DFT results

We ran OFR2 on Au at the Ir position (next to 8 Ir and 4 Ru) in RuIr3 in P4/mmm (1 in 24) and found that its mean density of states in a window of roughly ±0.4 eV centred on E_F is 0.943 states/eV per atom.
When Nb4Co5NiAl2 in Amm2 is calculated with hybrid DFT (HSE06), the mean density of states in a window of roughly ±0.4 eV centred on E_F is 0.665 states/eV per atom.
We ran DFT (r2SCAN) on a neutral Sc vacancy in Y2ScGa2 in P4/mbm (30-atom cell) and found that its mean density of states in a window of roughly ±0.4 eV centred on E_F is 0.854 states/eV per atom.
When neutral Sb on the Pd site (site 4 of 5) in Pd12CuSb3 in P4/mmm (32-atom cell) is calculated with DFT (r2SCAN), the mean radial displacement of the defect's first coordination shell (positive outward) is 0.037 angstrom and the maximum change in position of a host atom is 0.378 angstrom.
We ran vdW-DF-cx on Hf at the Ru position in tetragonal monostrontium ruthenate in I4/mcm (1 in 8) (remark: doubtful: it includes the strain energy of another functional's geometry) and found that its substitution energy is -7.95 eV.
When Ni at the Bi position in tetragonal zircon bismuth orthovanadate in I4_1/amd (1 in 8) is calculated with DFT (r2SCAN), the a-axis length is 7.222 angstrom, the lattice parameter c is 6.483 angstrom and the relative variation of the volume per atom is -1.591 %.
When the InGa2As2Sb(100) surface in Imm2 (8.4 Å film) is calculated with DFT (LDA) (remark: doubtful: it includes the strain energy of another functional's geometry), the surface energy is 0.64 J/m^2.
When Ti3Ir4In in P4/mmm is calculated with MS1, the mean density of states in a window of roughly ±0.4 eV centred on E_F is 0.538 states/eV per atom.
When a neutral Ag vacancy in AgZn4 in I4/mmm (25-atom cell) is calculated with HISS, the mean density of states in a window of roughly ±0.4 eV centred on E_F is 0.225 states/eV per atom.
We ran HSEsol on La2Au3AgAl4 in P-4m2 and found that its calculated band gap E_g is 0.00 eV.
When neutral interstitial Te in Zr3SnTe8 in P6_3mc (24-atom cell, from the pure elements) is calculated with hybrid DFT (HSE06) (remark: doubtful: it includes the strain energy of another functional's geometry), the E_f is -0.16 eV.
We ran DFT (PBEsol) on Ba3RuSb2O6 in P-3m1 and found that its mean density of states in a window of roughly ±0.4 eV centred on E_F is 0.399 states/eV per atom.
We ran DFT (PBEsol) on Cd at the Zn position in SrZnCl4 in C2/c (1 in 4) and found that its a-axis length is 9.201 angstrom, its b is 14.24 angstrom, its lattice parameter c is 6.505 angstrom, its average bond length at the dopant site (4 nearest neighbors) is 2.464 angstrom and its relative variation of the volume per atom is 2.028 %.
When a (110) film of SrCd2 (about 11 Å thick, with Ag for the outermost Cd) is calculated with DFT (PBEsol), the mean density of states in a window of roughly ±0.2 eV centred on E_F is 0.716 states/eV per atom.
We ran WC on NbTa5W3 in Imm2 (remark: doubtful: it includes the strain energy of another functional's geometry) and found that its ΔH_mix relative to NbW8 (I4/mmm) and NbTa8 (I4/mmm) is -58.91 meV/atom.
We ran hybrid DFT (HSE06) on Cd at the In position (site 2 of 3) in Ni6AuIn4Bi in P-6m2 (1 in 12) and found that its substitution energy is 0.73 eV.